Q: What does optB88-vdW//rev-vdW-DF2 give for adsorbed SiH₂CH₃ on the Ni/Si-terminated (111) surface of NiSi at a cyclopentadienyl precoverage of 1.9 nm⁻² (surface cell area 1.54 nm²) (remark: the same calculation in rev-vdW-DF2 missed its lab check on clean surfaces; the clean surface's cell may differ in width)?
A: The change in adsorption energy from the clean surface (positive if weaker) is -0.08 eV.

Q: What does LAK with a full core hole on r2SCAN geometries give for an O atom (neighbours Ga at 1.83 Å (which has 4 O), Zn at 1.91 Å (4 O), Zn at 1.91 Å (4 O)) in amorphous Ga-Zn mixed oxide with a molar Ga-to-Zn ratio of 1:2 (defect-free, quenched sample 7, rearranged to a lower-energy structure, broadened by 1 eV, energy axis aligned to the experimental ZnO peak) (remark: not checked against measurements; a learned potential made the glass)?
A: The peak cross-section of the O K-edge absorption (1st of 2 peaks) is 0.96 Mb and the peak cross-section of the O K-edge absorption (2nd of 2 peaks) is 0.40 Mb.

Task: estimate the r2SCAN result for a Ga atom (neighbours O at 1.87, 1.88, 1.93, 1.94 and 2.11 Å; nearest metal Ga at 2.85 Å; 3.89 Å from the defect) at an O vacancy holding one H (charge 0; as H on metal; the missing O was bonded to 3 Ga; nearest metals Ga at 1.6 Å, Ga at 1.8 Å, Ga at 2.3 Å, Ga at 3.3 Å and Ga at 3.7 Å) in am-Ga₂O₃ (remark: a learned potential made the glass; this form is never the stable one in HSE06).
Answer: net s spin on the atom (in its PAW sphere) 0.003 electrons, net p spin on the atom (in its PAW sphere) 0.002 electrons and net d spin on the atom (in its PAW sphere) 0.001 electrons

Task: estimate the transition-state theory on ωB97M-V//r2SCAN+rVV10 result for the reaction O-SiH2(NEt2)* + O3 → O-SiH(NEt2)(OOOH)* (oxidant's insertion; following O-H* + SiH2(NEt2)2 → O-SiH2(NEt2)* + HNEt2; the grafted Si is bonded to one O of the surface) on α-cristobalite SiO2(101) with 4.9 single silanols per nm² (1.63 nm² cell) (remark: not checked against measurements; a lower path may exist; one determinant describes ozone poorly).
Answer: log10 of the rate of crossing the barrier in s⁻¹ (from the gas at 1 Torr, per free site, 100 °C) -3.0, log10 of the rate of crossing the barrier in s⁻¹ (from the gas at 1 Torr, per free site, 200 °C) -1.9, log10 of the rate of crossing the barrier in s⁻¹ (from the gas at 1 Torr, per free site, 300 °C) -1.1 and log10 of the rate of crossing the barrier in s⁻¹ (from the gas at 1 Torr, per free site, 400 °C) -0.6

Q: What does optB88-vdW//rev-vdW-DF2 give for (CH₃)₃CNH₂ on the (111) surface of iridium precovered with 2.9 PF₃ species per nm² (surface cell area 1.03 nm²) (remark: the same calculation in rev-vdW-DF2 missed its lab check on clean surfaces)?
A: The adsorption energy (negative if bound) is -1.85 eV and the change in adsorption energy from the clean surface (positive if weaker) is -0.23 eV.

Q: What does r2SCAN give for Al on Y's site next to Si on Y's site in cubic Y2O3 (Ia-3) (in its lowest form at each charge) (remark: not checked against measurements)?
A: The lowest principal value of the elastic dipole (positive if it expands the crystal) (charge -1, Fermi level at the valence band top) is -12.0 eV, the middle principal value of the elastic dipole (positive if it expands the crystal) (charge -1, Fermi level at the valence band top) is -6.9 eV and the highest principal value of the elastic dipole (positive if it expands the crystal) (charge -1, Fermi level at the valence band top) is -5.1 eV.

Task: estimate the r2SCAN ΔSCF on r2SCAN+rVV10 geometries result for a C atom (in a molecule with no bond to the surface; bonded to 3 H and N; one of 4 alike) of intact adsorbed Hf(NEtMe)4 on (0001) surface of β-Si₃N₄ with NH₂ and NH coverages of 6.0 and 6.0 nm⁻² (surface coverage 0.67 nm⁻²) (remark: its lab check passed, but had no case like this).
Answer: core-level C 1s binding energy (from the vacuum level of the adsorbate-free surface, calibrated to one measured line) 289.62 eV

Task: estimate the HSE06 result for a defect pair of nitrogen-site oxygen and aluminum-site zirconium in wurtzite AlN (P6₃mc) (charge 0, spin 1, about Cs symmetry, nucleus: N with 4 Al at 1.91 to 1.93 Å and 1 Zr at 2.69 Å, 2.69 Å from the atom with the most spin) (remark: the ground state is unsure).
Answer: net p spin on the atom (in its PAW sphere) 0.024 electrons

Q: What does ωB97M-V//r2SCAN+rVV10 give for the reaction Zr* + DME(g) → Zr(DME)* (DME = 1,2-dimethoxyethane) at the added Zr atom (originally bonded to 6 F) on β-ZrF₄(100) with one additional formula unit of ZrF₄ (1.54 nm² surface cell) (remark: not checked against measurements)?
A: The reaction energy of the ligand's uptake is -2.39 eV.

Q: What does HISS give for H at an O vacancy near the interface of SiO₂ with relaxed Si₀.₂₅Ge₀.₇₅(001) (0.0 angstroms inside the SiO₂ (amorphous) from interface 1) (remark: one site in one model; shallow levels aren't counted)?
A: The stable charge with the Fermi level at the VBM of Si0.25Ge0.75 is 1 e and the stable charge with the Fermi level at the CBM of Si0.25Ge0.75 is -1 e.

Task: estimate the r2SCAN+rVV10//rev-vdW-DF2 result for the reaction AlH₃Cl* → AlH₂Cl* + H* on Al-terminated D023-ZrAl₃(110) (remark: the same calculation in rev-vdW-DF2 missed its lab check).
Answer: activation barrier from the adsorbed reactant 0.11 eV

Q: What does r2SCAN+rVV10 give for a C atom (bonded to H, O and 2 C; one of 4 alike) of intact adsorbed Hf(OiPr)4 on clean Mo(110) (surface coverage 0.65 nm⁻²)?
A: The bond length C-H is 1.10 Å, the bond length C-O is 1.44 Å, the bond length C-C is 1.51 Å and the height above the adsorbate-free surface's top heavy atom is 3.1 Å.